Calculated properties

| Crystal | Space group | Case | Theory | Remark | Result |
|---|---|---|---|---|---|
| Cd2MgS5Zn2 | Cm, #8 | (010) face, 5.9-Å-thick slab | r²SCAN | - | electron affinity 3.51 eV |
| O3TiZn | P-1, #2 | (010) face, 9.7-Å-thick slab | HSE | - | mean distance to the nearest neighbour 1.848 Å; distance between the film's outermost nuclei 8.253 Å; shortest distance between two atoms 1.729 Å |
| CrN4Ti2Zr | R3m, #160 | (11-20) face, 7.6-Å-thick slab | BLYP | doubtful: it includes the strain energy of another functional's geometry | surface energy 2.11 J/m² |
| Pd2Te3 | R-3c, #167 | (10-11) face, 11.5-Å-thick slab | HSE | - | density of states within about 0.2 eV of the Fermi level 0.397 states/eV per atom |